With r2SCAN+rVV10 with HSE06 band edges, we obtain for a vanadium interstitial in β-V2O5 a (5+/4+) thermodynamic transition level above the valence band edge of 2.02 eV and a (5+/4+) thermodynamic transition level below the conduction band edge of 0.87 eV.
With HSE, we obtain for the point defect Va_Ga in Ga7BN8 [Cm] (site multiplicity 4, Wyckoff letter b, coordinates 0.34, 0.24, 0.17) a (2-/3-) thermodynamic transition level above the valence band edge of 2.21 eV and a (2-/3-) thermodynamic transition level below the conduction band edge of 1.22 eV.
Calculations on P on Si's site in Cu2ZnSiS4 [Pmn21] with r2SCAN with HSE06 band edges yield a (+/0) thermodynamic transition level above the valence band edge of 1.49 eV, a donor ionization energy (+/0) of 1.18 eV, an acceptor ionization energy (0/-) of 1.71 eV and a (0/-) thermodynamic transition level below the conduction band edge of 0.96 eV.
With r2SCAN with HSE06 band edges, we obtain for the point defect F_O in La2W2O9 [P-1] (Wyck. 2i, x/a = 0.23, y/b = 0.82, z/c = 0.09) (remark: further charges may be stable) a (+/0) thermodynamic transition level above the valence band edge of 3.57 eV and a donor ionization energy (+/0) of 0.91 eV.